Crystal & Symmetry & System & Theory & Remark & Result & experiment \\
\hline
tetragonal Cu3In(100) surface & #139 & t_film = 7.6 Å & HSE06 & doubtful & work function 4.4 eV & - \\
tetragonal HfNbIn & #107 & neutral niobium-on-indium antisite (NbIn), 27-atom cell, μi = μi(pure element) & r2SCAN+D3(BJ) & - & formation energy 0.1 eV & - \\
BaPdZnAl & R3m & (11-20) surface, 10.9 Å film & TASK & - & density of states within about 0.2 eV of the Fermi level 0.516 states/eV per atom & - \\
NbTe5 & Cmcm & sheet, 1 layer & r2SCAN+D3(BJ) & - & formation energy -0.2 eV/atom & - \\
orthorhombic SrAg4Ge2 & #65 & - & HSE06 & - & theoretical band gap 0.0 eV & - \\
orthorhombic CaNi2P4(100) surface & #70 & t_film = 5.1 Å & LDA & doubtful: it includes the strain energy of another functional's geometry & surface energy 1.1 J/m2 & - \\
tetragonal Ti3WAl2 & #123 & molybdenum substituting for tungsten (MoW), 1 out of 4 & r²SCAN & - & density of states within about 0.4 eV of the Fermi level 0.651 states/eV per atom & - \\
Zr2PtNi2 & P4/mbm & - & MACE-MPA-0 (machine-learned potential) & - & volume 16 Å³/atom & - \\
orthorhombic AgRh3NiPt4 & #42 & - & HSE06 & doubtful & volume 15 Å³/atom & - \\
TlCr5S8 & C2/m & neutral Cr vacancy (site 1 of 3), 28-atom cell & r2SCAN+rVV10 & not the ground state & net spin moment of the cell 24 μB; largest spin moment on one atom 2.875 μB & - \\
CrSi & P4/nmm & (101) surface, 10.3 Å film & HSE06 & - & theoretical band gap 0.0 eV & bulk CrSi (P213): band gap 0 eV (metallic, no gap) \\
CaScAu4Al2 & R-3m & Sn substituting for Al, 1 in 8 & PBEsol & - & substitution energy 0.2 eV & - \\
Pd5AuAs & P4/mmm & Zn substituting for Pd (11-fold site), 1 in 20 & r²SCAN & - & lattice constant a 3.975 Å; lattice constant c 7.087 Å; mean distance from the doped site to its 2 nearest neighbours 2.609 Å; change in volume per atom 0.206 % & - \\
hexagonal ZrNi2Sn(10-10) surface & #194 & t_film = 7.3 Å & r²SCAN & - & mean distance to the nearest neighbour 2.452 Å; distance between the film's outermost nuclei 5.700 Å; shortest distance between two atoms 2.291 Å & - \\
orthorhombic CuMoO4 & #63 & - & r²SCAN & - & largest spin moment on one atom 0.709 μB & - \\
Rb2In2Se3S & Pm & - & r²SCAN & doubtful & hole mass (harmonic mean over directions) 0.713 m_e & - \\
rhombohedral Zn8Se4Te3S & #160 & - & Stillinger-Weber (force field) & - & shear modulus (Hill average) 34.06 GPa; Young's modulus (Hill average) 89.59 GPa; elastic constant C11 138.0 GPa; elastic constant C12 63.33 GPa; elastic constant C13 50.83 GPa; elastic constant C33 124.5 GPa & - \\
orthorhombic VPd2Ag & #65 & - & r²SCAN & - & lattice constant a 3.918 Å; lattice constant b 3.934 Å; lattice constant c 7.799 Å; density 10.27 g/cm³; mean distance to the nearest neighbour 2.676 Å; mean distance from Ag to its 12 nearest neighbours 2.855 Å & - \\
MgZn3S3Se & P3m1 & - & r²SCAN & - & volume 21 Å³/atom & - \\
YbFe2Ge2 & I4/mmm & (100) surface, 5.8 Å film & PBEsol & doubtful & density of states within about 0.2 eV of the Fermi level 1.513 states/eV per atom & - \\
trigonal VHf2S6 & #162 & - & r2SCAN+rVV10 & - & volume 21 Å³/atom & - \\
monoclinic Ba2YInAg2S2Se4 & #12 & - & HSE06 & - & formation energy -1.4 eV/atom & - \\
orthorhombic Sn4Sb2TeSe & #42 & neutral tellurium-on-tin antisite (TeSn) (next to 2 Sb, 2 Se and 2 Te), cell size N_atoms = 32 & r²SCAN & - & mean outward shift of the defect site's first shell of neighbours 0.102 Å; largest shift of a host atom 0.473 Å & - \\
CuBiSF2 & Cmcm & (110) surface, 14.7 Å film & HISS+SOC & - & theoretical smallest direct gap 3.578 eV & - \\
LaPtGe3 & I4mm & (100) surface, 4.5 Å film & TM & - & density of states within about 0.2 eV of the Fermi level 0.451 states/eV per atom & - \\
orthorhombic VOCl & #59 & 2D sheet, 1 monolayer & LDA+U & - & net magnetic moment 0.7 μB/atom & - \\
VB3 & C2/m & - & PBEsol & - & formation energy -0.6 eV/atom & - \\
monoclinic Ca2Bi3(010) surface & #12 & t_film = 9.0 Å & PBEsol & - & surface energy 0.7 J/m2 & - \\
tetragonal Ta8Ru(110) surface & #139 & t_film = 13.8 Å & PBEsol & - & density of states within about 0.2 eV of the Fermi level 1.028 states/eV per atom & - \\
NaLi2CrO4 & I-42m & (100) surface, 5.0 Å film & HISS & - & theoretical band gap 3.7 eV & - \\
tetragonal TiNi2Si2(100) surface & #129 & t_film = 3.6 Å & r²SCAN & - & density of states within about 0.2 eV of the Fermi level 0.745 states/eV per atom & - \\
cubic Be3ZnSe4 & #215 & bismuth substituting for selenium (BiSe), 1 out of 32 & r²SCAN & - & lattice constant a 5.314 Å; mean distance from the doped site to its 4 nearest neighbours 2.501 Å; change in volume per atom 1.190 % & - \\